DFT results

silicon (Si), substitutional Ag atom (Ag_Si), charge -2, spin 1/2, about C1 symmetry, nucleus: Si with 3 Si at 2.31 to 2.36 Å and 1 Ag at 2.40 Å, 3.79 Å from the atom with the most spin | r2SCAN on HSE06 geometries (remark: the isotropic part lacks core polarization) | isotropic ²⁹Si hyperfine parameter A_iso: -91.1 MHz | ²⁹Si anisotropic hyperfine parameter b (with A∥ = a + 2b): -15.8 MHz